| Formula | Space group | Case | measured | Functional | Result |
|---|---|---|---|---|---|
| Na5CuO2Te | P4/mmm | - | - | QSGW | calculated minimum direct energy gap 4.270 eV |
| CaTlSbBr2Cl4 | No. 5 | +1.5% uniaxial strain along [001] | - | revTPSS | calculated minimum direct energy gap 3.258 eV |
| Cs2CoS2F | No. 164 | - | - | LDA+U | calculated minimum direct energy gap 1.140 eV |
| HfSnS4 | No. 164 | on the lattice of HfTiS4 | - | HSE06+D3(BJ) | calculated minimum direct energy gap 2.308 eV |
| Fr2AgGaF6 | Fm-3m | -1.5% biaxial strain in the (111) plane | - | HSE03 | calculated minimum direct energy gap 4.553 eV; E_strained − E_unstrained 1.792 meV per atom; average in-plane stress (tensile positive) -1.061 GPa |
| SrPbZnO2ICl | Cm | - | - | r2SCAN meta-GGA | calculated minimum direct energy gap 3.573 eV |
| CuAu-ordered copper indium sulfide | - | -1.5% biaxial strain in the (110) plane | unstrained CuInS2 (chalcopyrite, I-42d): band gap = 1.53 eV | r2SCAN meta-GGA | calculated minimum direct energy gap 0.311 eV |
| Bi4SSeTe4 | No. 6 | - | - | rev-vdW-DF2 | calculated minimum direct energy gap 0.700 eV |
| BeZn3Se4 | No. 6 | +0.8% biaxial strain in the (010) plane | - | HSE06 hybrid DFT | calculated minimum direct energy gap 2.816 eV |
| K2Ag2ThS4 | No. 12 | - | - | HSEsol | calculated minimum direct energy gap 2.309 eV |
| K2In2SiGe3O12 | No. 1 | - | - | HSE06 hybrid DFT | calculated minimum direct energy gap 4.667 eV |
| Sb4S3SeTe2 | No. 160 | - | - | HSE06+D3(BJ) | calculated minimum direct energy gap 0.459 eV |